First-principles data

TASK predicts that a C vacancy near the interface of SiO2 on 4H-SiC(1-100) (in 4H-SiC, 5.6 Å from interface 1, site coordinated by 4 Si) (remark: one site in one model; not converged with the cell's size; an unsure charge correction; the same calculation in HSE06 missed its lab check) has a (0/-3) charge transition level above the VBM of 4H-SiC of 1.98 eV and a (-3/-4) charge transition level above the VBM of 4H-SiC of 2.33 eV.